First-principles data

Task: estimate the DFT (PBE) result for TiAl₅ [P6̄2m].
Answer: density ρ 3.059 g/cc, average distance from each atom to its closest neighbor 2.838 Å, lattice parameter a 4.949 Å, c-axis lattice parameter 4.677 Å, mean separation ⟨d⟩ between titanium and its 12 closest neighbors 2.854 Å and mean separation ⟨d⟩ between aluminum and its 12 closest neighbors 2.861 Å

Task: estimate the DFT (PBEsol) result for ordered Mg₀.₅Cd₀.₅Sn₀.₅Ge₀.₅O₃ [R3].
Answer: density ρ 6.417 g/cc, average distance from each atom to its closest neighbor 1.971 Å, lattice parameter a 5.252 Å, c-axis lattice parameter 13.78 Å, mean separation ⟨d⟩ between cadmium and its 3 closest neighbors 2.167 Å and mean separation ⟨d⟩ between magnesium and its 3 closest neighbors 2.055 Å

Q: What does DFT (PBEsol) give for Ag₇Au₅In₂Sn₂ [I4̄2m]?
A: The density ρ is 12.70 g/cc, the average distance from each atom to its closest neighbor is 2.921 Å, the lattice parameter a is 5.905 Å, the c-axis lattice parameter is 16.55 Å, the mean separation ⟨d⟩ between silver and its 12 closest neighbors is 2.942 Å and the mean separation ⟨d⟩ between gold and its 12 closest neighbors is 2.946 Å.

Q: What does DFT (PBEsol) give for Cr₄MnVO₈ [F4̄3m] (remark: not the ground state)?
A: The density ρ is 5.008 g/cc, the average distance from each atom to its closest neighbor is 1.975 Å, the lattice parameter a is 8.369 Å and the mean separation ⟨d⟩ between manganese and its 4 closest neighbors is 2.001 Å.

Q: What does DFT (PBEsol) give for BaCaHfSnO₆ [I4̄]?
A: The density ρ is 7.040 g/cc, the average distance from each atom to its closest neighbor is 2.172 Å, the lattice parameter a is 5.710 Å, the c-axis lattice parameter is 8.255 Å, the mean separation ⟨d⟩ between hafnium and its 6 closest neighbors is 2.075 Å and the mean separation ⟨d⟩ between tin and its 6 closest neighbors is 2.065 Å.

Q: What does r2SCAN meta-GGA give for AgNbO₃ [R3̄c]?
A: The density ρ is 6.104 g/cc, the average distance from each atom to its closest neighbor is 1.933 Å, the lattice parameter a is 6.027 Å, the c-axis lattice parameter is 12.90 Å and the mean separation ⟨d⟩ between niobium and its 3 closest neighbors is 1.824 Å.
When AgNbO3 (perovskite type) is measured, the density is 6.782 g/cm³ (X-ray cell volume).

Task: estimate the DFT (PBE) result for ordered Cs₁.₅K₄.₅InAs₃ [Pm].
Answer: density ρ 3.253 g/cc, average distance from each atom to its closest neighbor 3.146 Å, lattice parameter a 10.54 Å, b-axis length 5.992 Å, c-axis lattice parameter 11.75 Å and interaxial angle β in the conventional cell 100.3 deg

Q: What does DFT (PBE) give for YInSc₄Al₄N₁₀ [P1̄]?
A: The density ρ is 4.830 g/cc, the average distance from each atom to its closest neighbor is 2.125 Å, the lattice parameter a is 5.427 Å, the b-axis length is 6.190 Å, the c-axis lattice parameter is 7.093 Å and the mean separation ⟨d⟩ between yttrium and its 6 closest neighbors is 2.330 Å.